DFT results

At the LDA level, CsRbIrClBr5 in Imm2 (remark: doubtful: it includes the strain energy of another functional's geometry) shows an excess enthalpy over a mechanical mixture of I4mm Cs2IrClBr5 and I4mm Rb2IrClBr5 of 2.358 meV per atom.